DFT results

With HSE06 ΔSCF on r²SCAN+rVV10 geometries, we obtain for a surface Zr atom (bonded to 6 O, and to Cl of the adsorbate; 1.5 Å below the adsorbate-free surface's top heavy atom; one of 2 alike) beside intact adsorbed MoOCl4 on (1̄11)-oriented monoclinic ZrO₂ after surface hydroxylation (4.5 × 10¹⁴ OH/cm² in bridging sites) (adsorbate coverage of 0.75 per nm²) (remark: its lab check passed, but had no case like this; a bond of the surface opens; less sure for a transition metal in a compound) a zirconium 3d5/2 core-electron binding energy shift (ΔCEBE) from the same level in the substrate of 0.10 eV.